La<sub>2</sub>GeCl<sub>2</sub> in R-3m, rhombohedral; r²SCAN+rVV10; calculated band gap of a free layer 0.66 eV
PdBrCl in Pc, monoclinic; r²SCAN+rVV10; calculated band gap of a free layer 1.07 eV
Cd<sub>2</sub>SI<sub>2</sub> in P3m1, trigonal; r²SCAN+D3; calculated band gap of a free layer 1.46 eV
SrGe<sub>2</sub>Br<sub>6</sub> in R3, rhombohedral; vdW-DF-cx; calculated band gap of a free layer 2.93 eV
calcium hydride bromide in P4/nmm, tetragonal, orbitals: Br Ca H; r²SCAN+rVV10; calculated band gap of a free layer 4.67 eV
PtTh<sub>2</sub>Cl<sub>2</sub> in P-3m1, trigonal; r²SCAN+rVV10; calculated band gap of a free layer 0.00 eV
ZrTiSe<sub>4</sub>S<sub>2</sub> in Pm, monoclinic; vdW-DF-cx; calculated band gap of a free layer 0.16 eV
orthorhombic palladium disulfide; r²SCAN+rVV10; calculated band gap of a free layer 1.42 eV